Simulation summary

GeSiO4 [C2], gallium-for-silicon substitution, 1/6 substitution by PBE+D3 => total magnetization of the cell 0.994 μB, max. atomic spin moment m_s 0.164 μB
GeSi5 [P-3m1], P substituting for Ge, 1 in 8 by DFT (PBEsol) (remark: doubtful) => total magnetization of the cell 0.320 μB, max. atomic spin moment m_s 0.014 μB
W3MoS4Te4 [P3m1], neutral tungsten vacancy (site 2 of 3), 36-site supercell by DFT-LDA (remark: doubtful) => total magnetization of the cell 0.002 μB
Sn2Ge3SiN8 [Cm], gallium-for-germanium substitution (6-fold site), 1/6 substitution by DFT (PBEsol) (remark: doubtful) => total magnetization of the cell 0.087 μB, max. atomic spin moment m_s 0.017 μB
BaAlBO3F2 [P-62c], lanthanum-for-barium substitution, x_La = 16.7% by optB88-vdW (remark: doubtful: the moment doesn't fit the electron count, so bands are partly filled on this k-mesh) => total magnetization of the cell 0.889 μB, max. atomic spin moment m_s 0.739 μB
double perovskite Cs2AgInF6 [Fm-3m], O substituting for F, 16.7% O by DFT-LDA => total magnetization of the cell 0.913 μB, max. atomic spin moment m_s 0.353 μB
aluminum indium nitride (Al3InN4) [Pm-3m], carbon-for-nitrogen substitution (next to 6 Al), x_C = 12.5% by DFT-LDA (remark: doubtful: the moment doesn't fit the electron count, so bands are partly filled on this k-mesh) => total magnetization of the cell 0.716 μB, max. atomic spin moment m_s 0.120 μB
B2Te5 [I4/m], arsenic-for-tellurium substitution (4-fold site), 1/20 substitution by DFT (PBE) (remark: doubtful: the moment doesn't fit the electron count, so bands are partly filled on this k-mesh) => total magnetization of the cell 0.552 μB, max. atomic spin moment m_s 0.198 μB
cotunnite-type calcium dihydride, neutral interstitial fluorine, 24-site supercell by r2SCAN meta-GGA => total magnetization of the cell 1 μB, max. atomic spin moment m_s 0.087 μB
Si6CN7 [Pm], closely spaced dopants by DFT (PBEsol) (remark: doubtful) => total magnetization of the cell 2 μB
K2PdCl6 (dipotassium hexachloropalladate) [Fm-3m], sulfur-for-chlorine substitution, x_S = 4.17% by AM05 => total magnetization of the cell 1 μB, max. atomic spin moment m_s 0.845 μB
GaF3 (gallium(III) fluoride) [R-3c], mercury-for-gallium substitution, 1/8 substitution by DFT (PBE) => total magnetization of the cell 1 μB, max. atomic spin moment m_s 0.279 μB
magnesium cadmium zinc oxide (Mg2CdZn2O5) [R3m], manganese-for-zinc substitution (site 1 of 2), x_Mn = 16.7% by DFT (PBE) => total magnetization of the cell 4.92 μB, max. atomic spin moment m_s 4.213 μB
A-lanthanum sesquioxide, phosphorus-for-oxygen substitution (6-fold site), +1.5% biaxial strain in the (0001) plane, 1/18 doping by DFT (PBE) => total magnetization of the cell 1 μB, max. atomic spin moment m_s 0.540 μB
YSeH [P-6m2], Bi substituting for Se, 1 in 8 by DFT (PBE) => total magnetization of the cell 0.927 μB, max. atomic spin moment m_s 0.279 μB
GdB3O6 [C2/c], Y substituting for Gd, 1 in 4 by DFT (PBEsol) => total magnetization of the cell 21 μB, max. atomic spin moment m_s 6.796 μB
GeSe (germanium(II) selenide), aluminum-for-germanium substitution in a sheet, x_Al = 12.5% by PW91 (remark: doubtful) => total magnetization of the cell 0.040 μB, max. atomic spin moment m_s 0.015 μB
nickel zinc oxide (Ni3Zn2O8) [P6_3mc], neutral zinc vacancy (4-fold site), 26-site supercell by r2SCAN meta-GGA => total magnetization of the cell 2 μB, max. atomic spin moment m_s 0.425 μB
gallium aluminum nitride (GaAl2N3) [Cmc2_1], mercury-for-gallium substitution, 1/4 substitution by vdW-DF-C09 (remark: doubtful: a missing or small moment may come from starting with too little spin, or none) => total magnetization of the cell 0.000 μB, max. atomic spin moment m_s 0.000 μB
α-anhydrous magnesium chloride, selenium-for-chlorine substitution, biaxial ε_∥ = +2% on (0001), 12.5% Se by DFT (PBE) => total magnetization of the cell 1 μB, max. atomic spin moment m_s 0.479 μB
Si2GeN4 [P2_1/m], oxygen-for-nitrogen substitution (site 2 of 4), 1/16 substitution by PBE+D3 => total magnetization of the cell 0.996 μB, max. atomic spin moment m_s 0.123 μB
WMoSe2Te2 [P3m1], scandium-for-tungsten substitution, 1/4 substitution by DFT (PBE) (remark: doubtful: the moment doesn't fit the electron count, so bands are partly filled on this k-mesh) => total magnetization of the cell 0.521 μB, max. atomic spin moment m_s 0.129 μB
coesite (silicon(IV) oxide), antimony-for-silicon substitution (site 2 of 2), 1/8 substitution by DFT (PBEsol) => total magnetization of the cell 1 μB, max. atomic spin moment m_s 0.243 μB
Mg4Se3Te [Cm], neutral magnesium vacancy (site 1 of 4), 32-site supercell by DFT (PBEsol) (remark: doubtful: the moment doesn't fit the electron count, so bands are partly filled on this k-mesh) => total magnetization of the cell 1.495 μB, max. atomic spin moment m_s 0.262 μB